Formula	Symmetry	Case	Theory	Remark	Result
hydroxylated (101) face of α-cristobalite SiO2 with 4.9 OH nm⁻² present as single silanols	-	band of the bend of OH bonded to Hf and Si (one mode per cell) at the reacting site after the step O-HfCl3* + H → O-HfCl2* + HCl (earlier: HfCl4 binds at O-H and loses Cl as HCl), 1.6 nm² cell	rev-vdW-DF2	such values missed their lab check in r2SCAN+rVV10; the product may have lower forms	vibrational frequency in the harmonic approximation 1076 cm^-1
clean amorphous InGaZnO4 surface	-	one impact of a neutral 25 eV Cl atom, incident along the normal, on a line that passes 0.86 Å from O 2.0 Å below the top and 1.02 Å from Zn 2.0 Å below the top, slab at 0 K, at the moment of the greatest force on the projectile	r2SCAN molecular dynamics	one trajectory, not a mean; a learned potential made the glass	force on the incident particle 44.2 eV/Å; separation between the projectile and its nearest O neighbour 1.45 Å; projectile depth coordinate measured from the host's highest atom (positive into the solid) 1.06 Å; projectile's kinetic energy 9.27 eV
hexagonal La2O3	-	Y_La-H_i pair, charge 0, spin 1/2, about Cs symmetry, nucleus: H with 6 O at 2.45 to 2.56 Å and 6 La at 2.72 to 2.77 Å, part of the defect and with the most spin	DD-PBE0 on HSE06 geometries	this charge is never the stable one	¹H Fermi contact coupling 1138 MHz; ¹H dipolar hyperfine coupling T (A∥ = a_iso + 2T) 2.35 MHz; N↑ − N↓ in the atom's Voronoi cell 0.643 electrons
orthorhombic Pca2₁ Hf0.5Zr0.5O2	-	(011) film at +3% biaxial strain, one quasi-random Hf16Zr16O64 cell, uniform polarization reversal with oxygen crossing the cation planes, through Pbcm	DFT (LDA)	the same calculation in r2SCAN+rVV10 missed its lab check; real films switch at far lower fields	intrinsic E_c from the steepest slope of the path (forward) 14.7 MV/cm; intrinsic switching field from the maximum slope of the energy path, backward 15.2 MV/cm
the transition state of the gas-phase protolysis AlCl3 + CH3C(O)OH → Al(CH3C(O)O)Cl2 + HCl	-	singlet path	ωB97X-D3(BJ)	-	H···Cl separation in the nascent bond 1.29 Å; Mayer bond order (MBO) of the H–Cl bond being formed 0.92
interstitial H near the interface of amorphous HfO2 on amorphous SiO2	-	0.1 Å into the amorphous HfO2 from interface 1, bonded to 1 O at charge +1, bonded to 1 Si at charge -1	DFT-HSE06	one site in one model; shallow levels aren't counted; includes a wider rearrangement of the stack	equilibrium trap charge state with E_F at E_v of a-HfO2 1 e; stable defect charge for the Fermi level at the bottom of the conduction band of amorphous HfO2 -1 e
ligand-elimination step Ni(CH2CHCH2)* + H* → Ni* + CH3CHCH2* on Ni(111)	-	-	harmonic transition-state theory on optB88-vdW//rev-vdW-DF2	the same calculation in rev-vdW-DF2 missed its lab check on barriers; the saddle is only one stage's, and another may be higher; DFT didn't follow the whole path	log10 k_fwd (s⁻¹ per site, unit coverages) at 200 °C 3.4; log10 k_fwd (s⁻¹ per site, unit coverages) at 300 °C 4.9; log10 k_fwd (s⁻¹ per site, unit coverages) at 400 °C 6.0; log10(k_rev/s⁻¹) at 300 °C, per site at unit coverages 9.4
alpha-Al2O3	-	Y_Al-V_O pair, net spin 1 μB at charge +1 and 0 μB at charge 0	HISS	such values missed their lab check	E_em for electron capture at q = +1 (vertical, if radiative) 2.91 eV; vertical photoionisation energy for electron release from charge state 0 5.94 eV; vertical photoluminescence energy for hole capture at charge 0 3.50 eV; E_abs for hole photoemission to the valence band from q = +1 (vertical) 6.54 eV
bond-breaking attack by aqueous OH⁻, with N(CH3)4⁺ present, on the Si–O bond of the low-k SiOCH model cluster Si(OSiH3)(CH3)2–OSiH3	-	3 further explicit waters, etchant at 1 mol/L, its parts already together, associative path	r2SCAN-D4/SMD//B3LYP-D4	this method missed its lab check	ΔG(separated reactants → reactant complex) at 25 °C 27.7 kJ/mol; ΔG‡(TS1) vs. separated reactants (Si–O formation, 25 °C) 60.2 kJ/mol; ΔG(INT) vs. separated reactants (adduct, 25 °C) 39.1 kJ/mol; free energy of the second transition state (Si–O bond breaking) relative to the isolated reactants at 25 °C 50.5 kJ/mol; ΔG_PC relative to isolated reactants (T = 25 °C) -8.6 kJ/mol
Si	-	B_Si-Se_Si pair, charge 0, spin 1/2, about Cs symmetry, nucleus: Si with 3 Si at 2.34 to 2.35 Å and 1 Se at 2.51 Å, 4.02 Å from the atom with the most spin	DD-PBE0 on HSE06 geometries	probably depends on the cell's size; the isotropic part lacks core polarization	isotropic hyperfine constant a(²⁹Si) -15.9 MHz; axial component b of the ²⁹Si hyperfine tensor (A∥ = a + 2b) -9.60 MHz
hydroxylated bixbyite In2O3(111), with 3.4 bridging OH per nm²	-	surface In atom (bonded to 5 O; 1.5 Å below the adsorbate-free surface's top heavy atom) beside the adsorbed product of the step O-H* + GaMe3 → O-GaMe2* + CH4, coverage 0.56 per nm²	r2SCAN ΔSCF on r2SCAN+rVV10 geometries	its lab check passed, but had no case like this; the product may have lower forms	XPS chemical shift of In 3d5/2 from the substrate component 0.51 eV; ΔBE_initial(In 3d5/2) vs. substrate peak 0.46 eV; In 3d5/2 final-state shift vs. the substrate line 0.05 eV
Nb_4/θ-TaN(0001):NH (1 ML, on the next N sites)	-	lowest flat-lying form	DFT-PBEsol	an idealized termination	closest Nb···Nb contact within the cluster 2.36 Å; shortest interatomic distance to N in the surface 2.09 Å; Q_Bader of the cluster 1.96 e; sum of the Hirshfeld spin moments of the cluster atoms 0.8 Bohr magnetons; E_adh (vs. isolated cluster at its as-adsorbed geometry, positive if bound) 4.63 eV
Mo2C	Pbcn	Zr_Mo center	PBEsol on r2SCAN geometries	not checked against measurements	Zr impurity formation energy, referenced to bulk Zr and bulk Mo -0.78 eV
ZnO	-	Na_Zn-V_O pair, charge 0, spin 1/2, about Cs symmetry, nucleus: O with 4 Zn at 1.93 to 2.01 Å, 3.24 Å from the atom with the most spin, mean of 2 alike	DFT-HSE06	this charge is never the stable one	oxygen-17 hyperfine interaction tensor eigenvalue closest to zero -18.5 MHz; principal component of A(¹⁷O) with the second-largest magnitude -18.5 MHz; principal component of A(¹⁷O) with the largest absolute value -32.3 MHz; core contribution to the ¹⁷O Fermi contact term 3.43 MHz
β-Si3N4 (0001) facet functionalized with NH2 at 6.0/nm² and NH at 6.0/nm²	-	Si atom (in a molecule with no bond to the surface; bonded to 2 H and 2 N) of intact adsorbed SiH2(NEt2)2, coverage 0.67 per nm²	PBEsol ΔSCF on r2SCAN+rVV10 geometries	not checked against measurements	Si 2p3/2 chemical shift relative to Si bonded to 2 H and 2 N in gaseous bis(diethylamino)silane -0.72 eV
bare Al(111)	-	ordered monolayer of the thiol C4H10S (R-SH → RS* + ½ H2, R = butyl), 3.63 molecules per nm², 1 per cell	rev-vdW-DF2	not checked against measurements	surface work function prior to functionalisation 4.25 eV
HfZrO4	Pc	Sr_Hf-V_O pair, polar orthorhombic phase, Hf and Zr in alternate (001) planes, charge -1, spin 1/2, on the O site with 2 Hf and 1 Zr at a mean 2.11 Å, about C1 symmetry, nucleus: Zr with 7 O at 2.04 to 2.27 Å, 3.53 Å from the atom with the most spin	r2SCAN on HSE06 geometries	the isotropic part is numerically unsure by about 3 MHz; the isotropic part lacks core polarization; in a test radical the isotropic part was over 25% off the all-electron value	isotropic hyperfine parameter a for zirconium-91 -13.6 MHz
orthorhombic Hf0.5Zr0.5O2 between TiN(111) electrodes with 5.6 more O per nm²	-	Ti atom (bonded to 3 O at 2.04 to 2.20 Å and 3 N at 2.07 to 2.14 Å; bonded to the added O; in the electrode's outer plane that the polarization points away from) at interstitial O (1.5 Å into the orthorhombic Hf0.5Zr0.5O2 from the electrode's outer plane that the polarization points away from) in a stack	r2SCAN ΔSCF	atoms' shifts narrowly missed their lab check; one small model of the interface; the oxide has a head-to-head domain wall; includes a wider rearrangement of the stack; atoms move off their sites	Ti 2p chemical shift relative to the same atom in the absence of the defect 0.08 eV
reaction Co(Me-amd)2* → Co(Me-amd)* + Me-amd* on Si-terminated CoSi2(111) precovered with 8.1 H per nm²	-	1.49 nm² cell, Me-amd: N,N'-dimethylacetamidinate	RPBE//rev-vdW-DF2	the layer has a lower arrangement that the search missed; the saddle has no imaginary mode on a rigid slab	apparent activation barrier, referenced to the gas-phase reactant -1.21 eV
gaseous LaEt3	-	name: triethyllanthanum	r2SCAN-D4//ωB97X-D3(BJ)	not checked against measurements	vertical IP 6.94 eV; adiabatic IP 6.40 eV; adiabatic electron affinity (AEA) 0.19 eV; VDE (anion) 0.59 eV
GaF3(01-12) at its fivefold site	-	reaction Ga* + CO(g) → Ga(CO)* at a top Ga atom (originally bonded to 5 F), 2.01 nm² cell	HSE06-D3(BJ)//r2SCAN+rVV10	not checked against measurements	reaction energy of the ligand's uptake -0.84 eV
Al-adatom-stabilized clean AlN(0001)-(2×2) surface	-	reaction AlCl3(g) → AlCl2* + Cl* (dissociative adsorption; AlCl2 goes to the Al adatom and Cl to the Al rest atom) at an adatom and the nearest rest atom (bare Al and bare Al), 1.00 nm² cell	rev-vdW-DF2//r2SCAN+rVV10	r2SCAN+rVV10 missed its lab check on barriers; a barrierless path may exist; a lower path may exist; one fragment hasn't reached its own site; the saddle may be that of another motion	E_a from the adsorbed state 0.63 eV; TS energy vs. separated reactants -2.46 eV
non-crystalline In–Ga–Zn oxide with [In]:[Ga]:[Zn] = 1:3:6	-	Zn atom (bonded to 4 O; 2.14 Å from the defect) at an O vacancy (charge 0; the missing O was bonded to 1 In, 1 Ga and 2 Zn; nearest metals In at 1.6 Å, Ga at 1.9 Å, Zn at 2.1 Å, Zn at 2.1 Å and Zn at 3.5 Å)	HSE06 on r2SCAN geometries	such values missed their lab check; a learned potential made the glass	QCC C_Q for Zn-67 43.3 MHz
elementary step AlH(CH3)2* → Al(CH3)2* + H* over Al/Rh-terminated RhAl(110) with 15.8 Al adatoms per nm²	-	1.01 nm² cell	harmonic transition-state theory on RPBE//rev-vdW-DF2	the surface itself rearranges	log10(k_f/s⁻¹) at 200 °C 10.3; log10(k_f/s⁻¹) at 300 °C 10.9; log10(k_f/s⁻¹) at 400 °C 11.2; log10(k_rev/s⁻¹) at 300 °C, per site at unit coverages 12.5; log10 of the reactive uptake coefficient per gas-surface collision at T = 300 °C -0.2
gaseous CH3	-	name: methyl radical	binary-encounter-Bethe (BEB) theory on G0W0 levels//ωB97X-D3(BJ)	not checked against measurements	electron energy at the peak of the ionisation cross section 72 eV
interstitial H near the interfaces of HfO2 on an interfacial SiO2 layer on Si(110)	-	1.2 Å into the Si from interface 1, the upper (110) face of Si against SiO2, bonded to 1 O at charge +1, bonded to 1 Si at charge -1, Fermi level at the VBM of Si, against H2 molecules	DFT-HSE06	one site in one model; its depth differs with its charge; not checked against measurements	formation energy of the defect with charge q = +1 0.15 eV; formation energy of the defect with charge q = -1 1.85 eV
one Pt adatom on the Co(0001) surface biaxially compressed by 1.5%	-	-	transition-state theory on RPBE	not checked against measurements	jump rate per path along the easiest diffusion direction at 25 °C 8.9e+09 s⁻¹; jump rate per path along the easiest diffusion direction at 100 °C 2.5e+10 s⁻¹
an O vacancy holding one H in amorphous In-Ga-Sn-Zn oxide (In:Ga:Sn:Zn = 2:1:1:2)	-	mean over sites	DFT-HSE06	a learned potential made the glass; not checked against measurements; in r2SCAN it would probably ionise first at some sites	smallest single-jump barrier for metal-bonded H to form a hydroxyl group, charge state +1 1.31 eV
ferroelectric o-phase (Pca21) ZrO2 (001) layer between two grounded Ti-terminated TiN (111) contacts	-	8 cation planes thick, rock-salt TiN strained to fit the film, abrupt single-domain model, polarization counted from cubic fluorite, with 1/2 O added and 1/2 H added for each outermost cation at its top interface, polarized away from the top interface, at the interface that the polarization points away from	r2SCAN+rVV10	not checked against measurements	2D density of Zr(film)···Ti(electrode) close contacts 22.5 per nm²; closest Zr(film)···Ti(electrode) contact 3.11 Å; average length of interfacial contacts between Zr atoms of the film and Ti atoms of the electrode 3.42 Å
Si-O bond scission in Si(OSiH3)(CH3)2-OSiH3 (low-k OSG cluster model) by aqueous HF in the presence of HCl	-	3 further explicit waters, etchant at 1 mol/L, its parts already together, associative path	ωB97M-V/C-PCM//B3LYP-D4	this method missed its lab check; the change with temperature is unreliable	decadic logarithm of the Eyring–Polanyi rate per bond in s⁻¹ at 80 °C with the pre-formed etchant complex at 1 mol dm⁻³ -0.8
(N2)_i in a-GaZnO (Ga:Zn = 1:1)	-	at a site beside a void where it rests at charge 0 as an N2 molecule, with N bonded to Zn at 2.33 Å, and N bonded to no metal, Fermi level at the conduction band minimum, against N2 gas	HISS	a learned potential made the glass; not checked against measurements; without dispersion; one site in one model	formation energy at charge 0 1.02 eV
exchange reaction Mo(CH2CHCH2)4(g) + Zn(C2H5)2(g) → Mo(CH2CHCH2)3(C2H5)(g) + Zn(CH2CHCH2)(C2H5)(g)	-	-	PW6B95-D3(BJ)//ωB97X-D3(BJ)	not checked against measurements	ΔH of reaction at 298 K 48.3 kJ/mol